Computed values

BN (F-43m), B on N's site, charge +3, spin 1/2, about C1 symmetry, nucleus: B with 4 N at 1.53 to 1.61 Å, 2.32 Å from the atom with the most spin
functional: DD-PBE0 on HSE06 geometries
remark: this charge is never the stable one
isotropic ¹¹B hyperfine coupling constant: 13.9 MHz
¹¹B anisotropic hyperfine constant b (A∥ = a + 2b): 1.47 MHz
nuclear quadrupole coupling constant of ¹¹B: 1.17 MHz
Voronoi spin population of the atom: 0.011 electrons

fourth transition state in the aqueous cleavage of the Ge-O bond of GeF3-OSi(OH)3 (a cluster model of a silicate of Ge) by HF with H3O⁺, 3 further explicit waters, etchant at 1 mol/L, its parts already together, associative path; at this point: H transfer
functional: ωB97M-V/SMD//B3LYP-D4
Ge-O Wiberg bond order (bond to the leaving group): 0.38
IAO partial charge of the central Ge: 1.87 e
IAO partial charge of the leaving oxygen atom: -0.82 e

gaseous CoCp(CO)(SMe2), name: carbonyl(cyclopentadienyl)(dimethyl sulfide)cobalt
functional: binary-encounter-Bethe (BEB) theory on G0W0 levels//ωB97X-D3(BJ)
remark: not checked against measurements; a ground state's spin is unsure
total electron ionization (EI) cross-section maximum: 30.2 Å²
E(σ_max) for electron-impact ionization: 80 eV

ordered Hf0.5Zr0.5O2 (Pc), Sc atom occupying a Hf lattice site neighboring interstitial H, total magnetic moment 0 μB for q = 0 and 1 μB for q = -1
functional: HSE
remark: one charge is never the lowest (negative U); from an extrapolated curve; such values missed their lab check
Franck–Condon shift d_FC in charge state -1, from the geometry of charge state 0: 0.82 eV
S_HR in charge state -1, from the geometry of charge state 0: 17

the aqueous cleavage of the Si-O bond of SiF-O at a corner of the prism Si6O9, on the edge between its two triangles, whose other corners bear H (a cluster model of SiO2) by HF, 3 further explicit waters, etchant at 1 mol/L, associative path
functional: ωB97M-V/SMD//B3LYP-D4
remark: this method missed its lab check
ΔG(separated reactants → reactant complex) at 25 °C: 26.7 kJ/mol
ΔG‡(TS1) vs. separated reactants (Si–F formation + H transfer, 25 °C): 46.2 kJ/mol
ΔG(INT1, adduct) at 25 °C relative to separated reactants: 29.5 kJ/mol
G_rel(TS2) at 25 °C (Si–O bond making, isolated reactants = 0): 50.1 kJ/mol
Gibbs free energy of the second intermediate (adduct) relative to the separated reactants at 25 °C: 47.0 kJ/mol
relative free energy ΔG of the adduct INT3 at 25 °C with the separated reactants as reference: 36.7 kJ/mol

second transition state in the aqueous cleavage of the B-O bond of B(OH)2-OSi(OH)3 (a cluster model of borosilicate glass) by HF2⁻, 2 further explicit waters, etchant at 1 mol/L, associative path; at this point: B-O breaks and H transfer
functional: B3LYP-D4/C-PCM
B–O distance to the leaving group: 1.952 Å
magnitude of the imaginary frequency ν‡: 230 1/cm

gaseous Cu(cyclo[CH2CH2CHCHCH2CHCHCH])(hfac), hfac: hexafluoroacetylacetonate
functional: ωB97M-V//ωB97X-D3(BJ)
multiplicity of the electronic ground state: 2

Ru_i in amorphous As2Se3, charge q = 0, average of all cells
functional: PBEsol on r²SCAN geometries
remark: not checked against measurements; a learned potential made the glass; charge or spin leaves the guest in some cells; an electronic state is unsure; the guest binds to a flaw of the glass in some cells; a lower path may be missing
barrier to diffuse 10 Å from its lowest-energy site: 2.57 eV

polar orthorhombic (Pca21) HfO2 with Sr on 6.25% of the cation sites and compensating vacancies on 3.12% of the O sites, clamped to the polar phase's (001) plane at +2% biaxial strain, in its own lowest orientation, one quasi-random Hf30Sr2O62 cell
functional: GGA-PBEsol
remark: not checked against measurements
energy above the polar Pca2_1 film: -17.9 meV per formula unit

gaseous NbHEt4, name: tetraethylhydridoniobium
functional: B2GP-PLYP-D3(BJ)//ωB97X-D3(BJ)
remark: not checked against measurements
vertical ionization potential: 8.40 eV
IP_ad (cation rearranges during geometry optimization): 5.79 eV
EA (vertical): -0.07 eV
EA_ad: 0.74 eV
anion VDE: 1.12 eV

Ir (Fm-3m), (111) cleavage with Ge replacing Ir atoms at the fracture plane, 3.91 Ge atoms/nm² (1 per 4 primitive surface cells), charge-neutral supercell, cleaved between atomic layers 2.22 Å apart
functional: PBEsol on rescaled r²SCAN geometries
remark: not checked against measurements
change in the work of rigid separation from the pure host value, per germanium atom: -1.00 eV
rigid-block cohesive strength estimated at the separation of maximum traction in r2SCAN: 38.4 GPa
relative change in peak traction compared with the pure crystal, estimated at the r2SCAN peak opening: -14.0 %

the aqueous oxidation of the Si-Si bond of SiHF-Si on an edge of a ten-atom cage cut from silicon and capped with H, as on a (100) face (a cluster model of silicon) by H2O2 with HCl, 3 further explicit waters, etchant at 1 mol/L, its parts already together, one-step oxidation
functional: ωB97M-V/C-PCM//B3LYP-D4
remark: this method missed its lab check
ΔG(separated reactants → reactant complex) at 25 °C: 34.4 kJ/mol
activation Gibbs energy ΔG‡ with respect to separated reactants, 3 Si–O bonds forming as Si–Si and O–O bonds break, with 2 H transfers, 25 °C: 94.9 kJ/mol
free energy of the product complex with respect to the isolated reactants at 25 °C: -483.7 kJ/mol